According to DFT-PBEsol, the (110) surface of YZrZn2 (space group P4/mmm) (7.2 Å film) has a work function of 3.68 eV.